[HSE] monoclinic Y5In3 (space group C2/c), Hf atom occupying an Y lattice site (6-fold site), 1 in 20 (remark: doubtful: the average over energy may be far from the value at the Fermi level itself, and can even change the other way): D(E) averaged from about 0.4 eV below to about 0.4 eV above E_F = 0.617 states/eV per atom
[HISS] tetragonal NiAuZn6 (space group P4/mmm): D(E) averaged from about 0.4 eV below to about 0.4 eV above E_F = 0.217 states/eV per atom
[v2-sregTM] hexagonal La5Sb3Br (space group P6_3/mcm): D(E) averaged from about 0.4 eV below to about 0.4 eV above E_F = 0.758 states/eV per atom
[r2SCAN+rVV10] monoclinic Sc4PSe2S (space group P2/m), neutral Sc vacancy (next to 2 P, 1 S and 3 Se), 32-atom cell: D(E) averaged from about 0.4 eV below to about 0.4 eV above E_F = 0.401 states/eV per atom
[r²SCAN] hexagonal Fe2Co3 (space group P-6m2), Ir atom occupying a Co lattice site (site 4 of 4), 16.7% Ir: D(E) averaged from about 0.4 eV below to about 0.4 eV above E_F = 0.977 states/eV per atom, spin polarization P close to the Fermi level = -61.42 %, total magnetization of the cell = 20.62 μB, maximum local spin moment = 2.889 μB
[r²SCAN] L12 TiPt3 (space group Pm-3m), Bi substituting for Pt, 1 in 24: D(E) averaged from about 0.4 eV below to about 0.4 eV above E_F = 0.838 states/eV per atom
[GAM] hexagonal CuAl5 (space group P-6m2), neutral Al vacancy (site 3 of 3), 24-atom cell: D(E) averaged from about 0.4 eV below to about 0.4 eV above E_F = 0.384 states/eV per atom
[AM05] cubic WFe4Zn (space group F-43m), neutral Fe vacancy, 24-atom cell: D(E) averaged from about 0.4 eV below to about 0.4 eV above E_F = 0.925 states/eV per atom, spin polarization P close to the Fermi level = -4.56 %, total magnetization of the cell = 23.46 μB, maximum local spin moment = 1.873 μB